{"compound": "rhombohedral KNbO3", "space_group": "R3m, No. 160", "method": "GW (G0W0 from PBE)", "calculated smallest direct gap [eV]": 4.332}